We ran ωB97X-D3(BJ) on gaseous Mn(SiH3)(CO)5 (name: pentacarbonyl(silyl)manganese) and found that its ∠(C–Mn–Si)_max is 179 deg.